{"compound": "Rb₂SnO₂S(110) surface", "space_group": "Cmcm", "method": "band alignment (HSE06, as a correction to r2SCAN+rVV10)", "remark": "about 0.6 eV less on a face of like energy", "HSE06 carrier barrier min(ΔEc, ΔEv) from Si [eV]": -1.22, "hole barrier height from Si (HSE06, most stable facet) [eV]": -1.22}
{"compound": "CdAlSbTe(112̄0) surface", "space_group": "R3m", "method": "band alignment (HSE06, as a correction to r2SCAN+rVV10)", "HSE06 carrier barrier min(ΔEc, ΔEv) from Si [eV]": -0.11, "hole barrier height from Si (HSE06, most stable facet) [eV]": -0.11, "electron barrier height Φe from Si at the most stable surface calculated with HSE06 [eV]": 0.76}
{"compound": "ordered Mg₀.₂₅Cd₀.₂₅Zn₀.₅S(110) surface", "space_group": "I4̄2m", "method": "band alignment (HSE06, as a correction to r2SCAN+rVV10)", "remark": "from the mean of two faces 0.5 eV apart", "HSE06 carrier barrier min(ΔEc, ΔEv) from Si [eV]": 0.74, "hole barrier height from Si (HSE06, most stable facet) [eV]": 1.38, "electron barrier height Φe from Si at the most stable surface calculated with HSE06 [eV]": 0.74}